Compound	Case	Method	Remark	Quadrupole coupling C_Q of ¹⁷O [MHz]
glassy InGaZnO4	O atom (bonded to 2 In, 1 Ga and 1 Zn; 2.71 Å from the defect) at an O vacancy holding one H (charge -1; as H on metal; the missing O was bonded to 1 In, 1 Ga and 2 Zn; nearest metals Zn at 1.9 Å, Zn at 2.1 Å, In at 2.7 Å, Ga at 2.7 Å and Zn at 3.1 Å)	HSE06 on r2SCAN geometries	such values missed their lab check; a learned potential made the glass; metals trap two of the electrons, and in HSE06 such forms are almost never as stable as charge +1	-1.41